r²SCAN+rVV10 predicts that orthorhombic V6Si5(110) on top of cubic TiN(100) has a work per unit area to separate the interface into two free surfaces of 2.14 J/m², a d_min (film–substrate) of 1.87 angstrom and a ΔΦ (V6Si5 relative to TiN) of 2.12 eV. r²SCAN+rVV10 gives rock-salt NdSb(100) on top of rock-salt LaBi(100) a work per unit area to separate the interface into two free surfaces of 1.37 J/m², a d_min (film–substrate) of 3.23 angstrom and a ΔΦ (NdSb relative to LaBi) of 0.194 eV.